| Compound | Space group | Theory | Result |
|---|---|---|---|
| MnO8Sb2Ti | Cmmm | r²SCAN+U shifted to the HSE06 gap | refractive index in the long-wavelength limit 2.16; ε_inf 4.65; refractive index n (λ = 589 nm) 2.42; optical birefringence (λ → ∞) 0.143; birefringence Δn at 589 nm 0.017; optical absorption edge at 1 μm⁻¹ (direct transitions only) 2.09 eV |
| AlAu4Mn | C2/m | r2SCAN | modulus of the Mn atomic spin moment with SO coupling 4.16 Bohr magnetons |
| MnO9P3 | Cc | r²SCAN+U | Pugh's ductility index (B/G) 1.64; compressional wave velocity 5.78 km/s; transverse sound velocity 3.35 km/s; average sound velocity 3.72 km/s; Θ_D 460 K; minimum lattice thermal conductivity κ_min 1.2 W m-1 K-1 |
| Br5Cs2IZr | I4mm | r²SCAN+rVV10 | bulk modulus 15 GPa |
| BFeMnO4 | Pnma | r²SCAN+U | energy above the convex hull 10 meV atom⁻¹; volumetric mass density 4.32 g/cm³ |
| Ce(NH3)6(BH4)3 | P21212 | r²SCAN+rVV10 | μ_Ce 0.96 Bohr magnetons |
| O12PbPu3Tl4 | Im-3m | r²SCAN+U | d_NN(Pu–O) 1.90 angstrom; d_NN(Pb–O) 2.45 angstrom; d_NN(Tl–O) 3.08 angstrom |
| Li8O11Ti4 | P1 | HSE06 | calculated band gap 1.45 eV |
| Cl3NdY | C2/m | r²SCAN+rVV10 | μ_net without 4f moments 0.00 μB per formula unit |
| O9P3Y | Cc | r2SCAN | electron effective mass at 23° from the c axis 0.56 m0; effective mass of electrons at an angle of 23° to the normal of the (100) plane 0.57 m0; effective mass of electrons along the crystallographic b axis 0.57 m0 |
| Ge6Mn6Sc | P6/mmm | r2SCAN | Re(ε) at 633 nm 1.7; imaginary permittivity ε″ at 633 nm 24 |
| AgAu4In | Cmmm | r2SCAN | Bader volume averaged over Ag sites 15.8 Å^3; Bader volume averaged over Au sites 19.5 Å^3; Bader volume averaged over In sites 15.4 Å^3 |
| AsFe2GdN | Cmcm | r2SCAN | magnetization M 0.00 Bohr magnetons per atom |
| CNiO4 | P21 | r²SCAN+U | shear modulus μ 34.0 GPa; tensile modulus 88.9 GPa; Poisson coefficient 0.31; volumetric mass density 3.56 g/cm³; bulk modulus 72.4 GPa; A_U 0.96 |
| Li3S6Sr2U | C2/m | r2SCAN | d_NN(Li–S) 2.50 angstrom; d_NN(U–S) 2.64 angstrom; d_NN(Sr–S) 2.96 angstrom |
| Na4Pu3S8Sc | R-3m | r2SCAN | valence-band separation E_v1 − E_v2 within the VBM spin channel 0.00 eV; energy separation between the spin-up and spin-down valence-band maxima 1.81 eV |
| PdAs4 | P21/c | r2SCAN | 4d orbital population per Pd atom (occupied states) 9.1; Pd 4d-band center vs. E_F (occupied states) -3.76 eV; 4s orbital population per As atom (occupied states) 1.7; As 4s-band center vs. E_F (occupied states) -11.36 eV; 4p orbital population per As atom (occupied states) 3.3; As 4p-band center vs. E_F (occupied states) -4.15 eV |
| CaGa4Nb2 | I4/mmm | r2SCAN | Bader volume averaged over Ca sites 13.2 Å^3; Bader volume averaged over Nb sites 17.3 Å^3; Bader volume averaged over Ga sites 20.0 Å^3 |
| Ge3PdY2 | P6/mmm | r2SCAN | V_zz at the Pd nucleus 3.35 ×10²¹ V/m²; asymmetry parameter η of the Pd EFG tensor 0.00; magnitude of the Pd quadrupole coupling constant 53.4 MHz; highest Pd NQR frequency 16.0 MHz; V_zz at the Ge nucleus 6.70 ×10²¹ V/m²; asymmetry parameter η of the Ge EFG tensor 0.27 |
| AgMnS2 | P63/mmc | r2SCAN | lightness (L*) 62; a* value -4; b* -4; chroma (C*_ab) 5 |
| Hf3ZrN | Immm | r2SCAN | σ_abs/V for a small spherical nanoparticle in water at λ = 400–700 nm 18 μm²/μm³; σ_abs/V for a small spherical nanoparticle in water at λ = 700–1350 nm 5.3 μm²/μm³ |
| Au8Pd | I4/mmm | r2SCAN | calculated band gap 0.00 eV |
| Fe2CoIr5 | I4/mmm | r2SCAN | electronic density of states at the Fermi level N(E_F) 0.92 per eV per atom |
| AlGaSc2 | P4/mmm | r2SCAN | σ_abs/V for a small spherical nanoparticle in water at λ = 400–700 nm 13 μm²/μm³; σ_abs/V for a small spherical nanoparticle in water at λ = 700–1350 nm 3.4 μm²/μm³ |
| GaLaNi2Si | P4/nmm | r2SCAN | 4s orbital population per Ga atom (occupied states) 1.2; Ga 4s-band center vs. E_F (occupied states) -6.38 eV; 4p orbital population per Ga atom (occupied states) 2.2; Ga 4p-band center vs. E_F (occupied states) -2.98 eV; 3p orbital population per Si atom (occupied states) 3.0; Si 3p-band center vs. E_F (occupied states) -3.18 eV |
| Ba2S8Sn3 | C2/m | r²SCAN+rVV10 | effective hole mass parallel to b 1.2 m0; hole effective mass along a direction 26° from [10−1] 3.6 m0; hole effective mass along a direction 18° from [101] 8.5 m0 |
| BaCaMgO8Si2Sr | P3m1 | r2SCAN | 5p orbital population per Ba atom (occupied states) 5.9; DOS-weighted average of E − E_VBM over occupied Ba 5p states -10.04 eV; 3p orbital population per Si atom (occupied states) 0.9; DOS-weighted average of E − E_VBM over occupied Si 3p states -3.55 eV; 2p orbital population per O atom (occupied states) 5.3; DOS-weighted average of E − E_VBM over occupied O 2p states -2.05 eV |
| La4Cu2N | C2/m | r2SCAN | mean atomic volume 25.0 Å³ per atom |
| IrMoO6 | P21/c | r2SCAN | ħω_p 2.44 eV; RMS Fermi velocity 4.38 ×10⁵ m/s; ρ_0λ product 38.5 ×10⁻¹⁶ Ω m²; minimum plasma frequency 0.16 eV; ω_p,max 3.04 eV; product of resistivity and electron mean free path along the most favourable axis 24.9 ×10⁻¹⁶ Ω m² |
| Cl4CsMnNa | P21/m | HSE06 | calculated smallest direct gap 5.38 eV |
| Y3PdCu2Al3 | P-62m | r2SCAN | σ_abs/V for a small spherical nanoparticle in water at λ = 400–700 nm 18 μm²/μm³; σ_abs/V for a small spherical nanoparticle in water at λ = 700–1350 nm 7.8 μm²/μm³ |
| Ca3Ni2Si3 | Cmcm | r2SCAN | V_zz at the Ni nucleus 0.62 ×10²¹ V/m²; asymmetry parameter η of the Ni EFG tensor 0.17; magnitude of the Ni quadrupole coupling constant 2.42 MHz; highest Ni NQR frequency 1.21 MHz |